Simulation summary

| Crystal | Symmetry | expt. | Method | Remark | Calculated band gap [eV] |
|---|---|---|---|---|---|
| AsBa2LaS8Sr6 | P4_2/mnm | - | DFT-HSE06 | - | 1.5 |
| BrMg2P | R-3m | - | DFT-HSE06 | - | 1.9 |
| Cu4K3NaSe4 | P4mm | - | DFT-HSE06 | - | 1.0 |
| Al7CuIn8O24 | P-6m2 | - | r2SCANh | - | 1.4 |
| Al6C9MgSi4 | P2_1/c | - | HSEsol | - | 2.1 |
| K3NdO8V2 | P2_1/m | - | DFT-r2SCAN | 4f levels left out | 4.0 |
| Bi2O6Sr | P-31m | optical gap 1.93 eV (diffuse reflectance) | an optimally tuned hybrid with spin-orbit coupling | - | 3.3 |
| LaS2ScSe | Pnma | - | DFT-HSE06 | - | 2.5 |
| PrPtY | Pnma | - | DFT-PBEsol | 4f levels left out | 0.0 |
| CaBr2 | Pa-3 | - | DFT-HSE06 | - | 5.6 |
| InNO4 | P2_1/c | - | rev-vdW-DF2 | - | 2.4 |
| Bi4Ga2O9 | P21/c | - | DFT-HSE06 | - | 3.8 |
| TeF6 (tellurium hexafluoride) | R-3 | - | DFT-HSE06 | - | 6.8 |
| H4N2Sr3 | R-3m | - | DFT-HSE06 | - | 3.2 |
| Sr3SbBr3 | Pm-3m | - | DFT-r2SCAN | - | 1.9 |
| Cl36Cs12Mg11Os | P-31m | - | r2SCAN+rVV10 | - | 2.6 |